Al<sub>2</sub>NiPtTi<sub>2</sub> in P-6m2, (11-20) surface, 8.7 Å film by HISS => average DOS within approximately ±0.2 eV of the Fermi level 0.556 states/eV per atom